crystal & case & functional & calculated minimum vertical band gap [eV] & experiment \\
\hline
arsenic telluride & sheet & GLLB-SC & 1.092 & - \\
hexagonal germanium dioxide & +1.5% biaxial strain in (11$\bar{2}$0), no Poisson relaxation & PBE0@PBE & 5.838 & unstrained GeO2 (hexagonal, quartz type, P3121): band gap 6.6 eV \\